Calculated properties

compound	space group	case	functional	energy change on substituting a proton for a hole [eV]
ferroelectric orthorhombic hafnium oxide	-	-	derived from the study of a defect (r2SCAN, against HSE06's band edges), and from the study of self-trapping (r2SCAN, with the carrier's self-interaction removed)	-1.19
NaGaGeO4	I-4	-	derived from the study of a defect (r2SCAN, against HSE06's band edges), and from the study of self-trapping (r2SCAN, with the carrier's self-interaction removed)	-1.40
hafnium titanate	C2/c	-	derived from the study of a defect (r2SCAN, against HSE06's band edges), and from the study of self-trapping (r2SCAN, with the carrier's self-interaction removed)	-1.54
LiGaZrSn2Ta2O13	C2221	-	derived from the study of a defect (r2SCAN, against HSE06's band edges), and from the study of self-trapping (r2SCAN, with the carrier's self-interaction removed)	-1.87
Bi3VO7	P-1	interstitial hydrogen	derived from the study of a defect (r2SCAN, against HSE06's band edges), and from the study of self-trapping (r2SCAN, with the carrier's self-interaction removed)	-1.20
SrAuO2	C2/m	-	derived from the study of a defect (r2SCAN, against HSE06's band edges), and from the study of self-trapping (r2SCAN, with the carrier's self-interaction removed)	-0.67
Li2Ga2TiGeO8	P2_12_12_1	interstitial hydrogen	derived from the study of a defect (r2SCAN, against HSE06's band edges), and from the study of self-trapping (r2SCAN, with the carrier's self-interaction removed)	-1.37